Simulation summary

O at a subsurface interstitial site of the Co/Si-terminated CoSi2(110) surface, 1.2 O atoms/nm², lowest-energy site within 2.15 Å below the surface by rev-vdW-DF2 → largest displacement of a host atom 0.38 Å, strain energy of the host lattice 1.35 eV
atomic O on the TiN(100) surface, O at 1.4 at./nm², strongest binding site by rev-vdW-DF2 → largest displacement of a host atom 0.65 Å, strain energy of the host lattice 1.73 eV
interstitial C atom beneath the θ-CuAl2(001) surface with Al termination, 1.4 C/nm², most stable site at a depth of 2.15–5 Å by rev-vdW-DF2 → largest displacement of a host atom 0.47 Å, strain energy of the host lattice 0.57 eV
N at a subsurface interstitial site of the Si/Ti-terminated Ti5Si3(0001) surface, 5 N* per cell, areal density 10.4 nm⁻², weakest-binding one moved to its minimum-energy site 2.15–4.3 Å under the surface, other N* staying adsorbed by rev-vdW-DF2 (remark: metastable, as a structure with one of the layer's atoms under the surface lies lower) → largest displacement of a host atom (in the cell, from all its N atoms together) 0.95 Å, strain energy of the host lattice (in the cell, from all its N atoms together) 2.08 eV
subsurface interstitial F under the Al-terminated RuAl(100) surface, the most weakly bound atom of an adsorbed layer of 9.8 F atoms/nm² (7 per cell), with the others left on the surface, most stable site 2.15 to 4.3 Å deep by rev-vdW-DF2 → largest displacement of a host atom (in the cell, from all its F atoms together) 0.91 Å, strain energy of the host lattice (in the cell, from all its F atoms together) 4.20 eV
transition state for diffusion of H into the ferromagnetic Ni(100) surface, H at 1.8 at./nm², between its strongest binding sites 0 to 2.15 Å and 2.15 to 4.3 Å under the surface by rev-vdW-DF2 → largest displacement of a host atom 0.14 Å, strain energy of the host lattice 0.24 eV
saddle-point configuration for an inward O hop at the Pt(111) surface, 5 O adatoms per cell (10.6 per nm²), the least tightly bound one between its lowest-energy adsorbed and absorbed (up to 2.15 Å deep) states, the rest staying on the surface by rev-vdW-DF2 (remark: the layer reconstructs the surface, and other reconstructions may be lower) → largest displacement of a host atom (in the cell, from all its O atoms together) 1.62 Å, strain energy of the host lattice (in the cell, from all its O atoms together) 5.17 eV
surface-bound B atom on the Si-terminated PtSi(011) slab, with b < a < c, B loading of 1.3 atoms/nm², in its most stable site by rev-vdW-DF2 (remark: metastable, as a structure with a displaced host atom lies lower) → largest displacement of a host atom 0.17 Å, strain energy of the host lattice 0.23 eV
atomic oxygen adsorbed on the Ni–Si-terminated (010) surface of NiSi, axes b < a < c, the most weakly bound atom of an adsorbed layer of 10.4 O atoms/nm² (6 per cell), with the others left on the surface, most stable site by rev-vdW-DF2 → largest displacement of a host atom (in the cell, from all its O atoms together) 0.95 Å, strain energy of the host lattice (in the cell, from all its O atoms together) 2.19 eV
atomic boron incorporated interstitially just below the Si-terminated (111) facet of NiSi2, 2.0 B atoms/nm², lowest-energy site within 2.58 Å below the surface by rev-vdW-DF2 (remark: a host atom moved far off its site; metastable, as a structure with a displaced host atom lies lower) → largest displacement of a host atom 1.29 Å, strain energy of the host lattice 2.38 eV
subsurface interstitial F under the Ru/Si-terminated CsCl-type RuSi(110) surface, the most weakly bound atom of an adsorbed layer of 9.6 F atoms/nm² (7 per cell), with the others left on the surface, most stable site up to 2.15 Å deep by rev-vdW-DF2 (remark: a host atom moved far off its site; metastable, as a structure with a displaced host atom lies over 1 eV lower) → largest displacement of a host atom (in the cell, from all its F atoms together) 1.18 Å, strain energy of the host lattice (in the cell, from all its F atoms together) 6.84 eV
surface-bound F atom on the Sc-terminated ScSi(010) slab, axes c < a < b, the most weakly bound atom of an adsorbed layer of 5.2 F atoms/nm² (3 per cell), with the others left on the surface, most stable site by rev-vdW-DF2 → largest displacement of a host atom (in the cell, from all its F atoms together) 0.35 Å, strain energy of the host lattice (in the cell, from all its F atoms together) 1.19 eV